Simulation summary

V₂C (P3̄m1)
functional: GFN1-xTB (tight binding)
bulk modulus: 121 GPa